Calculated properties

Compound, Space group, Case, Theory, Remark, Result
hexagonal ErNi2Al3, P6/mmm, interstitial O, r2SCAN, 4f moments left out, binding energy of one added O atom 3.90 eV; volume that one added O atom takes up 5.7 Å³; change of the cell's net moment with one O atom added 0.00 μB
monoclinic W2N3, Cm, interstitial O, r2SCAN, -, binding energy of one added O atom -1.37 eV; volume that one added O atom takes up 9.2 Å³; change of the cell's net moment with one O atom added 0.00 μB
monoclinic Hf2TaC2, C2/c, interstitial O, PBEsol, -, binding energy of one added O atom 4.93 eV; volume that one added O atom takes up -1.1 Å³; change of the cell's net moment with one O atom added 0.00 μB
cubic V8C7, P4332, interstitial O, LDA, -, binding energy of one added O atom 2.76 eV; volume that one added O atom takes up 1.2 Å³; change of the cell's net moment with one O atom added 0.00 μB
orthorhombic Hf3GaC, Cmcm, interstitial O, r2SCAN, -, binding energy of one added O atom 4.55 eV; volume that one added O atom takes up 6.5 Å³; change of the cell's net moment with one O atom added 0.00 μB
MnFe6Co, R-3m, interstitial O, r2SCAN, with a doubt in its output, binding energy of one added O atom 1.64 eV
monoclinic ZnRuO4, P2/c, O interstitial, r2SCAN, -, binding energy of one added O atom -1.91 eV; volume that one added O atom takes up 9.2 Å³; change of the cell's net moment with one O atom added 0.01 μB
cubic Cu7Si, Fm-3m, interstitial O, r2SCAN, sensitive to the k-mesh, binding energy of one added O atom 0.58 eV
hexagonal IrB, P-6m2, interstitial O, r2SCAN, with the framework broken, binding energy of one added O atom -0.23 eV
rhombohedral BaGdO2, R-3m, O interstitial, r2SCAN, -, binding energy of one added O atom 4.14 eV; volume that one added O atom takes up 16.1 Å³; change of the cell's net moment with one O atom added 0.05 μB
tetragonal ZrMoN, P4/nmm, interstitial O, r2SCAN, -, binding energy of one added O atom 1.82 eV; volume that one added O atom takes up 5.5 Å³; change of the cell's net moment with one O atom added 0.00 μB
orthorhombic LaFeO3, Pnma, O interstitial, r2SCAN+U, -, binding energy of one added O atom -1.53 eV; volume that one added O atom takes up 10.9 Å³; change of the cell's net moment with one O atom added 0.00 μB; size of the change of volume on adding one O atom 10.91 Å³
orthorhombic LaAu2In4, Pnma, interstitial O, r2SCAN, -, binding energy of one added O atom 2.78 eV; volume that one added O atom takes up 14.8 Å³; change of the cell's net moment with one O atom added 0.00 μB
NiCu15, P-6m2, interstitial O, r2SCAN, -, binding energy of one added O atom 0.31 eV; volume that one added O atom takes up 11.0 Å³; change of the cell's net moment with one O atom added 0.00 μB
hexagonal GaTi3N2, P63/mmc, interstitial O, r2SCAN, -, binding energy of one added O atom 2.50 eV; volume that one added O atom takes up 9.4 Å³; change of the cell's net moment with one O atom added 0.98 μB
monoclinic ordered Hf1.5Zr0.5N, C2/m, interstitial O, r2SCAN, -, binding energy of one added O atom 5.41 eV; volume that one added O atom takes up -1.4 Å³; change of the cell's net moment with one O atom added 0.00 μB
rhombohedral TaV2C2, R-3m, interstitial O, r2SCAN, in a cell of 20 atoms, binding energy of one added O atom 2.87 eV; volume that one added O atom takes up 3.9 Å³
orthorhombic Ba4Nb14O23, Cmmm, O interstitial, r2SCAN, -, binding energy of one added O atom 1.98 eV; volume that one added O atom takes up 5.7 Å³; change of the cell's net moment with one O atom added 0.00 μB
Pd9GaSn2, I4mm, interstitial O, r2SCAN, -, binding energy of one added O atom -0.15 eV; volume that one added O atom takes up 11.0 Å³; change of the cell's net moment with one O atom added 0.00 μB
MnNi15Zn4, P4/mmm, interstitial O, r2SCAN, -, binding energy of one added O atom 0.60 eV; volume that one added O atom takes up 9.3 Å³; change of the cell's net moment with one O atom added -0.70 μB
triclinic Ni13Pt2, P-1, interstitial O, r2SCAN, -, binding energy of one added O atom 0.65 eV; volume that one added O atom takes up 6.5 Å³; change of the cell's net moment with one O atom added 0.48 μB
monoclinic Pd6Ag3Te, P21/m, interstitial O, PBEsol, -, binding energy of one added O atom -0.49 eV; volume that one added O atom takes up 11.5 Å³; change of the cell's net moment with one O atom added 0.00 μB
Sc11Ge10, I4/mmm, interstitial O, r2SCAN, -, binding energy of one added O atom 3.79 eV; volume that one added O atom takes up -0.9 Å³; change of the cell's net moment with one O atom added 2.31 μB
fluorite-type CoSi2, Fm-3m, interstitial O, r2SCAN, -, binding energy of one added O atom 1.07 eV; volume that one added O atom takes up 10.6 Å³; change of the cell's net moment with one O atom added 0.00 μB
tetragonal Ca5Ni2Sb, I4/mcm, interstitial O, r2SCAN, -, binding energy of one added O atom 5.50 eV; volume that one added O atom takes up -6.1 Å³; change of the cell's net moment with one O atom added 0.60 μB
ilmenite-type CoMnO3, -, O interstitial, r2SCAN, -, binding energy of one added O atom -2.58 eV; volume that one added O atom takes up 11.6 Å³; change of the cell's net moment with one O atom added 0.00 μB; size of the change of volume on adding one O atom 11.62 Å³
monoclinic CoNi3Si4, P21/m, interstitial O, r2SCAN, -, binding energy of one added O atom 0.26 eV; volume that one added O atom takes up 7.9 Å³; change of the cell's net moment with one O atom added 0.00 μB
tetragonal Sc3Ge2, P4/mbm, interstitial O, r2SCAN, -, binding energy of one added O atom 5.91 eV; volume that one added O atom takes up -1.2 Å³; change of the cell's net moment with one O atom added -0.61 μB
monoclinic Pt2Ge5, C2/c, interstitial O, r2SCAN, with the framework broken, binding energy of one added O atom 1.23 eV
orthorhombic ordered Cd0.2Zn0.8Te0.8Se0.2, Imm2, interstitial O, r2SCAN+rVV10, -, binding energy of one added O atom 0.51 eV; volume that one added O atom takes up 11.0 Å³; change of the cell's net moment with one O atom added 0.00 μB
tetragonal ZrNbAl6, P4/mmm, interstitial O, r2SCAN, -, binding energy of one added O atom 2.35 eV; volume that one added O atom takes up 5.7 Å³; change of the cell's net moment with one O atom added 0.00 μB
ZrO2, Pca21, interstitial O, r2SCAN, -, binding energy of one added O atom -1.40 eV; volume that one added O atom takes up 6.1 Å³; change of the cell's net moment with one O atom added 0.00 μB